DFT results

Zr2Al3C4 in P63/mmc, B in dilute solid solution
functional: r2SCAN
heat of solution of B on C's site: 0.05 eV
heat of solution of B on C's site at saturation: 0.77 eV
change of volume by one atom of B on C's site: 3.7 Å³